First-principles data

Crystal	Case	Theory	Remark	Harmonic vibrational frequency [cm-1]
SiO2(101) (α-cristobalite, 4.9 single silanols/nm²)	loss peak (mostly the bend of OH bonded to Hf and Si) in the infrared difference spectrum (after less before, reacting groups only, field normal to the surface, 20 cm-1 line width) of the step O-HfCl3* + iPrOH → O-HfCl2(OiPr)* + HCl (earlier: HfCl4 binds at O-H and loses Cl as HCl), 1.6 nm² cell	r2SCAN+rVV10	such values missed their lab check in r2SCAN+rVV10; the product may have lower forms	1131